DFT results

compound, system, theory, remark, log10 of the uptake selectivity for W(110) over Si3N4 (ratio of rates) at 150 °C, log10 of the uptake selectivity for W(110) over Si3N4 (ratio of rates) at 250 °C, log10 of the uptake selectivity for W(110) over Si3N4 (ratio of rates) at 350 °C
W(110) (bare) against a-Si3N4 terminated by NH2 at 4.3 per nm² and NH at 4.3 per nm², "initial uptake of bis(ethylbenzene)molybdenum after the inhibitor acetylacetone (enol) (100 Pa; a full layer wherever it stays), precursor pressure of 10 Pa", transition-state theory on rev-vdW-DF2//r2SCAN+rVV10 (no better than guessing on published processes), "this method missed its lab check on sticking probabilities; first steps on ideal surfaces, not a film's selectivity; one patch of a glass that a learned potential made; the slab has a lower form; this approach missed its lab check on selectivity; uptake on Si3N4 is rough; uptake on W(110) may be too high", 1.0, 0.8, 0.7